DFT results

[HSE] LaNi in P63/mmc: calculated energy gap = 0.0 eV; vs measured: LaNi (Cmcm): band gap 0 eV (a metal, no gap)
[HSE] CuNi in #187, 1 + 1 superlattice: calculated energy gap = 0.0 eV